Computed values

## monoclinic Hf2SrSe4 in P2/m
r2SCAN+rVV10 results
least plasma energy over polarisations: 1.59 eV
share of sunlight that a flat surface absorbs: 60 %
plasmonic quality −ε1/ε2 at 633 nm: 0.00
reflectance at 633 nm: 16 %
transmittance of daylight through a film 200 nm thick: 6 %
contrast of the reflectance between polarisations at 633 nm: 21 points

## tetragonal Co2SmB2 in I4/mmm
DFT (PBEsol) results
mean linear thermal expansion at 300 K in the full quasi-harmonic approximation by PBEsol: 7.3 10⁻⁶/K
share of the positive part of the expansion at 300 K that modes with a negative Grüneisen parameter cancel, by PBEsol: 0.0 %